DFT results

DFT-r2SCAN predicts that Mg on Hf's site in HfO2 [Pca21] (remark: this charge state isn't settled) has a distance from the Mg atom to its nearest neighbour, O (charge +1) of 1.99 Å and a displacement of the Mg atom from the lattice site (charge +1) of 0.34 Å.